Calculated properties

With r²SCAN, harmonic, we obtain for YbNiIn4 in Cmcm a ⟨F⟩_Ni (r²SCAN) of 103 N/m.